Calculated properties

r²SCAN+rVV10 with HSE06 band edges run on trigonal SrMg2Bi2(0001) covered by cubic Na2Se(111) finished: valence band lineup (film measured from the substrate) = -2.63 eV, conduction band lineup (film measured from the substrate) = -0.248 eV
r²SCAN+rVV10 with HSE06 band edges run on tetragonal BaSrTi2O6(110) [perovskite (100)] covered by orthorhombic SrBi2Ta2O9(100) finished: valence band lineup (film measured from the substrate) = -0.0704 eV, conduction band lineup (film measured from the substrate) = 0.360 eV
r²SCAN+rVV10 with HSE06 band edges run on tetragonal SrHCl(001) covered by trigonal Te(10-10) finished: valence band lineup (film measured from the substrate) = 2.19 eV, conduction band lineup (film measured from the substrate) = -2.44 eV
r²SCAN+rVV10 with HSE06 band edges run on rhombohedral InF3(10-11) covered by monoclinic Y2Si2O7(110) finished: valence band lineup (film measured from the substrate) = 2.87 eV, conduction band lineup (film measured from the substrate) = 3.05 eV
r²SCAN+rVV10 with HSE06 band edges run on tetragonal InPS4(100) covered by hexagonal AlN(10-10) finished: valence band lineup (film measured from the substrate) = -0.689 eV, conduction band lineup (film measured from the substrate) = 1.49 eV
r²SCAN+rVV10 with HSE06 band edges run on monoclinic Li3TaO4(001) covered by tetragonal AlInAs2(100) [zincblende (110)], fit 2 finished: valence band lineup (film measured from the substrate) = 3.66 eV, conduction band lineup (film measured from the substrate) = -1.10 eV
r²SCAN+rVV10 with HSE06 band edges run on tetragonal Ca4As2O(001) covered by tetragonal NbO2(101) finished: valence band lineup (film measured from the substrate) = -0.618 eV, conduction band lineup (film measured from the substrate) = -0.961 eV
r²SCAN+rVV10 with HSE06 band edges run on P-3m1 CaMg2As2(10-11) on Pm-3m BaSnO3(100), fit 2 finished: valence band lineup (film measured from the substrate) = 2.70 eV, conduction band lineup (film measured from the substrate) = 1.96 eV
r²SCAN+rVV10 with HSE06 band edges run on monoclinic NdS2(100) covered by rock-salt LiH(100) (remark: 4f levels left out) finished: valence band lineup (film measured from the substrate) = 0.443 eV, conduction band lineup (film measured from the substrate) = 3.39 eV
r²SCAN+rVV10 with HSE06 band edges run on cubic Mg2Ge(110) covered by trigonal HfS2(0001) finished: valence band lineup (film measured from the substrate) = -1.60 eV, conduction band lineup (film measured from the substrate) = -0.172 eV
r²SCAN+rVV10 with HSE06 band edges run on trigonal ZrS2(0001) covered by tetragonal Rb2CaH4(001) finished: valence band lineup (film measured from the substrate) = 0.925 eV, conduction band lineup (film measured from the substrate) = 3.68 eV
r²SCAN+rVV10 with HSE06 band edges run on orthorhombic SrCO3(001) covered by TiO2(101) [I41/amd] finished: valence band lineup (film measured from the substrate) = -0.757 eV, conduction band lineup (film measured from the substrate) = -3.57 eV
r²SCAN+rVV10 with HSE06 band edges run on rhombohedral BaGeF6(10-10) covered by cubic BaS(100) finished: valence band lineup (film measured from the substrate) = 5.52 eV, conduction band lineup (film measured from the substrate) = 0.0262 eV
r²SCAN+rVV10 with HSE06 band edges run on cubic Xe(111) covered by hexagonal ZnS(0001)A [4H polytype] finished: valence band lineup (film measured from the substrate) = 1.20 eV, conduction band lineup (film measured from the substrate) = -2.33 eV
r²SCAN+rVV10 with HSE06 band edges run on hexagonal AlN(10-10) covered by orthorhombic ZnSiN2(100) finished: valence band lineup (film measured from the substrate) = 0.494 eV, conduction band lineup (film measured from the substrate) = -0.271 eV
r²SCAN+rVV10 with HSE06 band edges run on β-Lu2Si2O7(010) covered by rhombohedral InSe(0001) finished: valence band lineup (film measured from the substrate) = 1.02 eV, conduction band lineup (film measured from the substrate) = -4.58 eV